DFT results

crystal  space group  theory  result
monoclinic CaCr2O7 (calcium dichromate)  P21, No. 4  DFT (r2SCAN)  electron density of states mass 19 m_e; effective density of conduction states at 300 K 2.2e+21 per cm³; distance to the next conduction band 0.00 eV; hole mass 20 m_e; hole density of states mass 14 m_e; effective density of valence states at 300 K 1.3e+21 per cm³
monoclinic Ba3Ag2P4  C2/m, No. 12  r2SCAN+rVV10  calculated band gap 0.00 eV